Formula, System, Theory, Remark, Shortest bond length Zr-N [Å], Longest bond length Zr-N [Å], Shortest bond length Zr-C [Å], Longest bond length Zr-C [Å], Bond length Zr-O (to the surface) [Å], Height above the adsorbate-free surface's top heavy atom [Å]
"hydroxylated α-cristobalite SiO2(101) (single silanols, 4.9 OH/nm²)", "Zr atom (in C11H24N3Zr; bonded to 3 N and 5 C, and to O of the surface) of reacted ZrCp(NMe2)3 (turned into C11H24N3Zr (with H from the slab, on O)), surface coverage 0.61 nm⁻²", r2SCAN+rVV10, other products may be lower, 2.06, 2.50, 2.51, 2.55, 2.06, 2.1